DFT results

At the r2SCAN level, Mn on the Si sublattice at the (011) twin in C54 TiSi2 (areal solute density 0.88 atoms/nm², lattice parameters ordered a < b < c) (remark: not checked against measurements) shows a segregation energy at the most favourable site relative to the corresponding bulk TiSi2 site, negative if bound of -0.31 eV.